First-principles data

compound, system, theory, remark, result
polar orthorhombic (Pca21) ZrO2 with uncompensated vacancies on 1.56% of the O sites, "stress-free, Zr32O63 cell, uniform polarization reversal with the polar and spacer layers swapping roles", DFT (LDA), not checked against measurements, polarisation switching barrier 39.0 meV per formula unit; energy difference between the reversed and initial states at fixed dopant positions 6.1 meV per formula unit; switched charge density along c divided by two (P_s) 57.3 μC cm⁻²
"vacancy-compensated Sc-doped Pca2₁ ZrO2, Sc on 6.25% of cation sites and vacancies on 1.56% of O sites", "(111) film, -3% biaxial strain, Zr30Sc2O63 SQS cell, homogeneous polarization switching with polar and spacer layers interchanged", r²SCAN+rVV10, not checked against measurements, polarisation switching barrier 33.9 meV per formula unit; energy difference between the reversed and initial states at fixed dopant positions 19.5 meV per formula unit; switched charge density along c divided by two (P_s) 56.3 μC cm⁻²; P_s (⊥ film plane) 33.9 μC cm⁻²
Lu-doped wurtzite AlN with Lu on 16.7% of cation sites, "ε = 0% (biaxial), (0001) film, Al40Lu8N48 SQS supercell, collective wurtzite-to-wurtzite inversion via the layered-hexagonal geometry", HSE06 on r²SCAN+rVV10 geometries, not checked against measurements, polarisation switching barrier 387.4 meV per formula unit
"vacancy-compensated Ba-doped Pca2₁ HfO2, Ba on 3.12% of cation sites and vacancies on 1.56% of O sites", "(001)-oriented film at 0% epitaxial strain, biaxial, one Hf31BaO63 special quasirandom structure, uniform switching through the Pbcm phase, oxygen ions passing through the cation planes", DFT (LDA), not checked against measurements, polarisation switching barrier 156.7 meV per formula unit; energy difference between the reversed and initial states at fixed dopant positions -0.1 meV per formula unit; switched charge density along c divided by two (P_s) 64.5 μC cm⁻²
"vacancy-compensated Ca-doped Pca2₁ Hf0.5Zr0.5O2, Ca on 3.12% of cation sites and vacancies on 1.56% of O sites", "(111) film biaxially strained by -1%, one Zr16Hf15CaO63 SQS, P reversal in 32 f.u., lowest path found, path unconstrained", DFT (r2SCAN), not checked against measurements, polarisation switching barrier 40.4 meV per formula unit
Pca2₁ Hf0.5Zr0.5O2 with Sc on 3.12% and Ta on 3.12% of the cation sites, "fully relaxed, one Hf15Zr15ScTaO64 SQS, lowest unconstrained polarization switching pathway found for 32 f.u.", HSE06 on r²SCAN+rVV10 geometries, not checked against measurements, polarisation switching barrier 67.2 meV per formula unit
Sc-doped wurtzite AlN with Sc on 41.7% of cation sites, "ε = +1% (biaxial), (0001) film, Al28Sc20N48 SQS supercell, collective wurtzite-to-wurtzite inversion via the layered-hexagonal geometry", HSE06 on r²SCAN+rVV10 geometries, not checked against measurements, polarisation switching barrier 113.4 meV per formula unit
B-doped wurtzite AlN with B on 8.33% of cation sites, "(0001) film biaxially strained by -2%, one Al44B4N48 SQS, P reversal in 48 f.u., lowest path found, path unconstrained", r²SCAN+rVV10, not checked against measurements, polarisation switching barrier 92.2 meV per formula unit
polar orthorhombic (Pca21) ZrO2 with Ge on 3.12% of the cation sites and uncompensated vacancies on 1.56% of the O sites, "stress-free, one quasi-random Zr31GeO63 cell, uniform polarization reversal through the tetragonal structure", DFT (PBEsol), not checked against measurements, polarisation switching barrier 34.6 meV per formula unit; energy difference between the reversed and initial states at fixed dopant positions 24.8 meV per formula unit; switched charge density along c divided by two (P_s) 48.6 μC cm⁻²
polar Pca2₁ orthorhombic HfO2, "(001) film, ε_xx = ε_yy = -1%, lowest unconstrained switching pathway found, 32 f.u. switched", DFT (LDA), not checked against measurements, polarisation switching barrier 35.6 meV per formula unit
"vacancy-compensated Gd-doped Pca2₁ ZrO2, Gd on 6.25% of cation sites and vacancies on 1.56% of O sites", "(001)-oriented film at +3% epitaxial strain, biaxial, one Zr30Gd2O63 special quasirandom structure, uniform switching through the Pbcm phase, oxygen ions passing through the cation planes", DFT (r2SCAN), not checked against measurements, polarisation switching barrier 176.2 meV per formula unit; energy difference between the reversed and initial states at fixed dopant positions 12.8 meV per formula unit; switched charge density along c divided by two (P_s) 75.0 μC cm⁻²
wurtzite AlN with 4.17% Ca and 4.17% Zr on the cation sublattice, "fully relaxed, one Al44Ca2Zr2N48 SQS, lowest unconstrained polarization switching pathway found for 48 f.u.", HSE06 on r²SCAN+rVV10 geometries, not checked against measurements, polarisation switching barrier 78.5 meV per formula unit